Formula & Space group & System & Method & [1-10] lateral strain at a longitudinal tensile strain of 15% [%] & [1-10] lateral strain at a longitudinal tensile strain of 17.5% [%] & [1-10] lateral strain at a longitudinal tensile strain of 20% [%] & [1-10] lateral strain at a longitudinal tensile strain of 22.5% [%] \\
\hline
Si & Fd-3m & in tension along [111], other stresses relaxed & r2SCAN meta-GGA & -1.5 & -1.6 & -1.7 & -1.8 \\